Computed values

We ran HSE06 on r2SCAN geometries on an O atom (bonded to 1 Ga and 3 Zn at 1.89 to 2.00 Å) in amorphous InGaZnO4 (defect-free, quenched sample 6) (remark: such values missed their lab check; a learned potential made the glass; the sign means little, as η is near 1) and found that its oxygen-17 quadrupolar coupling C_Q is 1.97 MHz.